Calculated properties

- AlN (aluminium nitride), aluminum-site calcium next to aluminum-site gallium, charge 0, spin 1/2, about C1 symmetry, nucleus: Al with 4 N at 1.86 to 1.90 Å, 1.9 Å from the atom with the most spin: r2SCAN on HSE06 geometries (remark: the isotropic part lacks core polarization) isotropic ²⁷Al hyperfine coupling a -25.9 MHz, axial ²⁷Al hyperfine coupling b (A∥ = a + 2b) 0.55 MHz
- α-aluminium oxide (No. 167), aluminum-site chromium, charge -2, spin 5/2, about C3 symmetry, nucleus: Al with 6 O at 1.83 to 1.99 Å, 3.24 Å from the atom with the most spin, mean of 3 alike: HSE06 (remark: the isotropic part lacks core polarization) isotropic ²⁷Al hyperfine coupling a 2.16 MHz, axial ²⁷Al hyperfine coupling b (A∥ = a + 2b) 0.59 MHz